Simulation summary

Formula	Symmetry	Case	Functional	Valence band maximum below the vacuum level [eV]
ordered Sn0.5Si0.5O2	I-4, no. 82	(100)-oriented surface	r2SCAN	8.3